Simulation summary

Q: What does r2SCAN+rVV10 on rescaled r2SCAN geometries give for interstitial N in TiB2 (space group P6/mmm) (another low site, N next to 2 B and 3 Ti, 1.61 Å from the nearest ideal B site) (remark: not checked against measurements)?
A: The ΔE vs. r2SCAN ground-state site (N coordinated by 2 B, off-site host B), excl. ZPE is 0.06 eV.

Q: What does r2SCAN+rVV10 on rescaled r2SCAN geometries give for Clᵢ in trigonal tantalum hemicarbide (Ta₂C) (space group P3̄m1, no. 164) (another low site, Cl takes a site of C and pushes that atom out, Cl next to 6 Ta, host C displaced off the lattice sites, 0.01 Å from the nearest ideal C site) (remark: not checked against measurements; the lowest interstitial has a host atom off its site, which may take a high barrier to reach)?
A: The energy relative to r2SCAN's most stable site (Cl next to 6 Ta, host C displaced off the lattice sites), without zero-point energy is 0.03 eV.